Simulation summary

Q: What does DFT (PBEsol) give for α-GeS (under 2 GPa pressure) (remark: doubtful)?
A: The enthalpy relative to the rocksalt structure is -17.38 meV/atom.